Calculated properties

We ran GGA-PBEsol on Br diffusing interstitially in CuAu-I ordered InGaAs2 (an ordered alloy, path: the lowest for long-range travel within one plane, charge +1) (remark: a rival form or path lies close; not checked against measurements) and found that its migration volume ΔVm = ∂Em/∂P is 1.8 Å3, its slope of migration energy vs. tensile biaxial strain in the (001) plane is -61 meV/%, its smallest (signed) strain coefficient of the migration barrier over all orientations, uniaxial tension along tetragonal [100] is -98 meV/% and its maximum strain derivative of the migration barrier over orientations, for tensile strain under uniaxial stress along [100] of the tetragonal cell is 42 meV/%.
When Pd diffusing interstitially in InP (path: the lowest for long-range travel, charge 0) is calculated with GGA-PBEsol (remark: the same calculation in r2SCAN missed its lab check), the migration volume ΔVm = ∂Em/∂P is 1.8 Å3, the dE_m/dε for in-plane biaxial strain, (001) plane (ε > 0 in tension, min. over orientations) is -8 meV/%, the rate of change of the diffusion barrier with equibiaxial tensile strain in the (001) plane, highest value over orientations is -3 meV/%, the (∂Em/∂ε)_min over orientations, uniaxial stress along [110], tension positive is -21 meV/% and the max. dE_m/dε over orientations (uniaxial stress ∥ [110], tensile ε > 0) is 18 meV/%.